Computed values

Tl2ZrO3 in Pnma by r²SCAN -> energy relative to competing phases 9 meV/atom
KOCN in No. 46 by r²SCAN -> formation enthalpy -1.08 eV atom⁻¹
Tl (10-11) with a NiGe (001) overlayer, fit 3 by r2SCAN+rVV10 -> ideal work of separation (W_sep) 1.50 J/m², minimum atom–atom distance between film and substrate 2.67 Å, contact potential difference (CPD) 0.988 eV
PbI2/PtSeTe van der Waals heterostructure by r2SCAN+rVV10 with HSE06 band edges (remark: this method failed a lab check: barrier for holes) -> valence band lineup (PtSeTe measured from PbI2) 1.97 eV
cubic ZrO2 (110) with a BaPbO3 (121) overlayer by r2SCAN+rVV10 -> ideal work of separation (W_sep) 2.14 J/m², minimum atom–atom distance between film and substrate 1.98 Å, potential step due to the interface dipole 0.643 eV
WS2 (0001)/MgAl2O4 (111) by r2SCAN+rVV10 with HSE06 band edges -> valence band lineup (WS2 measured from MgAl2O4) 0.301 eV, conduction band lineup (WS2 measured from MgAl2O4) -5.46 eV
β-In0.5Al1.5O3/β-Ga1.75In0.25O3 heterostructure grown on β-Ga1.75In0.25O3(010) by a dielectric-dependent hybrid + SOC -> conduction band lineup (β-Ga1.75In0.25O3 measured from β-In0.5Al1.5O3) -1.05 eV, calculated band gap of β-In0.5Al1.5O3 5.97 eV, calculated band gap of β-Ga1.75In0.25O3 4.75 eV
Ba4Sb2O (001) with a BaAg5 (11-21) overlayer by r2SCAN+rVV10 -> minimum atom–atom distance between film and substrate 2.91 Å, potential step due to the interface dipole 0.912 eV